Calculated properties

compound  symmetry  theory  remark  result
InGaAlP3  Cc  r²SCAN  doubtful: it includes the strain energy of another functional's geometry  ΔE relative to the Cm ordered structure (71% unlike pairs) -0.885 meV/atom
MoSSe  P6̄m2  GFN1-xTB (tight binding)  doubtful: it relaxed to a cell whose proportions differ from the given one's by over 8%  atomic volume 19.0 Å³ per atom